Computed values

W (Im-3m), ordered alloy with Ga on 1 of 16 W sites, neutral W15Ga cell of symmetry Pm-3m, in tension along [100], other stresses relaxed
functional: RPBE
σ_true at 15% tensile strain: 21.8 GPa
σ_true at 17.5% tensile strain: 20.3 GPa